formula  symmetry  method  refractive index for 589 nm light polarised parallel to the b-axis  n (λ = 589 nm, E at 30° to a)  refractive index (589 nm, 30° from c)
PdCrO₄  C2/c, no. 15  r2SCAN shifted to the HSE06 gap  2.39  3.24  3.32